Simulation summary

GGA-PBE run on monoclinic HfMoSe5 [Pm, No. 6], 2.5 GPa finished: DOS within ~0.4 eV of EF = 0.421 states/eV per atom
GGA-PBE run on orthorhombic ordered Cs0.75Rb0.25F [Cmmm, No. 65] finished: K0 = 21 GPa
MACE-MPA-0 (machine-learned potential) run on rhombohedral Co7Mo3Ti3 [R3m, No. 160], +1.5% equibiaxial strain in (11-20) finished: average volume per atom = 13.1 Å^3/atom
GFN1-xTB (tight binding) run on orthorhombic ordered Si0.5Ge0.5C7 [Imm2, No. 44], +0.75% equibiaxial strain in (100) finished: strain energy per atom = 2.148 meV per atom, mean biaxial stress (tension positive) = 6.383 GPa
SevenNet-l3i5 (machine-learned potential) run on monoclinic CaCdO6Zn4 [Cm, No. 8] finished: minimum optical phonon frequency ω_min at the Γ point (imaginary modes negative) = 58.35 1/cm
rev-vdW-DF2 run on WReTe4 [P-6m2] finished: DOS within ~0.2 eV of EF = 0.616 states/eV per atom
PET-OMat-S (machine-learned potential) run on trigonal Mn3PtRu2Sb3 [P3m1, No. 156] (remark: without LO-TO splitting) finished: highest-frequency Γ mode without LO–TO splitting = 201 1/cm
GGA-PBE run on trigonal MgSSeZn [P3m1, No. 156], +1.5% equibiaxial strain in (0001) finished: lattice parameter a = 4.093 Å, c-axis lattice parameter = 6.572 Å, ρ_calc = 3.494 g cm⁻³, average nearest-neighbor distance = 2.468 Å, shortest center-to-vertex distance in the Se coordination polyhedron = 2.481 Å, longest Se–X distance (X = first-shell neighbor) = 2.543 Å